Simulation summary

Compound & Symmetry & Case & Functional & Remark & Result & measured \\
\hline
Ba$_{3}$SrN$_{4}$Cl$_{2}$ & P1 & - & PET-OMat-S (machine-learned potential) & - & Hill-averaged shear modulus G$_{H}$ 19.01 GPa; Hill Young's modulus E$_{H}$ 48.22 GPa; ν$_{H}$ 0.268; polycrystalline longitudinal elastic wave velocity v$_{l}$ 3.685 km s⁻¹; transverse acoustic velocity v$_{T}$ in polycrystalline form 2.074 km s⁻¹; elastic-constant Debye temperature T$_{D}$ 239.7 K & - \\
Ag$_{4}$AuSn & C2 & - & r2SCAN+SOC & - & near-Fermi-level density of states (DOS, window half-width ≈ 0.4 eV) 0.255 states/eV per atom; ΔH$_{mix}$ relative to Au$_{5}$Sn (R32) and Ag$_{5}$Sn (R32) -30.78 meV atom⁻¹ & - \\
CoRhAs2 & Pmn21 & - & PET-OMat-S (machine-learned potential) & - & transverse acoustic velocity v$_{T}$ in polycrystalline form 2.623 km s⁻¹; elastic-constant Debye temperature T$_{D}$ 356.2 K & - \\
Zn5S3SeTe & R3m & -1.5% biaxial strain in the (10-10) plane & PBEsol & without LO-TO splitting & highest-frequency Γ mode without LO–TO splitting 341 cm⁻¹ & - \\
Nb2CuCS2 & P3m1 & -1.5% biaxial strain in the (11-20) plane & r2SCAN & - & out-of-plane strain normal to (11$\bar{2}$0) 1.250 % & - \\
SnPbSi$_{2}$O$_{8}$ & Cmmm & - & HSE06 & - & calculated band gap E$_{g}$ 2.73 eV & - \\
PbCd$_{2}$Te$_{3}$ & Cc & - & PBEsol & - & transverse acoustic velocity v$_{T}$ in polycrystalline form 0.852 km s⁻¹; elastic-constant Debye temperature T$_{D}$ 86.26 K & - \\
Cd$_{3}$ZnSTe$_{3}$ & R3m & (11$\bar{2}$0) biaxial strain, ε = +3% & sX-LDA & - & calculated smallest direct gap 0.493 eV & - \\
B$_{3}$P$_{2}$N & P3m1 & - & GW (G0W0@HSE06) & - & calculated band gap E$_{g}$ 1.61 eV & - \\
chalcopyrite BeSiP$_{2}$ & - & - & LDA+SOC & - & calculated band gap E$_{g}$ 1.05 eV & - \\
Ge$_{7}$C & Pm & - & SCAN & - & calculated band gap E$_{g}$ 0.00 eV & - \\
CsYSnCl$_{6}$ & P312 & (0001) biaxial strain, ε = -1.5% & r2SCAN & - & orientationally averaged electronic relative permittivity ε$_{r}$,∞ 2.721; polarization-averaged long-wavelength refractive index 1.649; double refraction (n$_{e}$ − n$_{o}$) -0.148 & - \\
Mg2CdZnO4 & Pmmm & - & SG4 & - & electron band mass 0.19 m₀ & - \\
CaYB$_{2}$O$_{6}$ & R$\bar{3}$ & with the lattice vectors of BaYB$_{2}$O$_{6}$ & HSE06 & - & calculated band gap E$_{g}$ 0.00 eV & - \\
TiCu$_{3}$Al$_{4}$ & P4/mmm & - & MS-PBEl & - & mean atomic volume 13.9 Å^3/atom & - \\
Ni$_{5}$Al$_{3}$ & Cmmm & (010) biaxial strain, ε = +3% & optB88-vdW & - & near-Fermi-level density of states (DOS, window half-width ≈ 0.2 eV) 0.471 states/eV per atom; strain-induced change in total energy 12.55 meV atom⁻¹; half-trace of the in-plane stress tensor (compression negative) 5.244 GPa & - \\
Cu$_{8}$Se$_{3}$O & F$\bar{4}$3m & - & r2SCAN & - & Γ-point frequency of the computational cell's topmost phonon branch 473.5 cm⁻¹ & - \\
CsKCd$_{2}$SPo$_{2}$ & Cm & - & PBEsol & doubtful & static dielectric constant κ 12.9 & - \\
As$_{2}$S$_{3}$ (diarsenic trisulfide) & Pnma & - & GW (G0W0@r2SCAN) & - & calculated band gap E$_{g}$ 1.76 eV & As2S3 (amorphous): optical gap = 2.22 eV \\
SrMgLaIn & P4mm & - & PBEsol & without LO-TO splitting & highest-frequency Γ mode without LO–TO splitting 175 cm⁻¹ & - \\
Ir$_{2}$CoAl$_{4}$ & R$\bar{3}$m & - & HSE06 & - & lowest zone-center optical phonon frequency (negative if imaginary) 74.20 cm⁻¹ & - \\
TaVPd$_{2}$Si$_{4}$ & P4/mmm & - & LDA (VWN) & - & near-Fermi-level density of states (DOS, window half-width ≈ 0.2 eV) 0.538 states/eV per atom & - \\
CrRh$_{4}$CuGa$_{2}$ & P4/mmm & at p = 10 GPa & HSE06 & - & near-Fermi-level density of states (DOS, window half-width ≈ 0.4 eV) 0.250 states/eV per atom; largest atomic spin magnetic moment 2.933 μB & - \\
CsKPdO$_{2}$ & C2/m & with the lattice vectors of KRbPdO$_{2}$ & PBEsol & - & calculated band gap E$_{g}$ 1.18 eV & - \\